NaAgN2O4 (space group Cm); PBE+D3(BJ) (remark: doubtful: it includes the strain energy of another functional's geometry); formation energy from the elements -0.53 eV per atom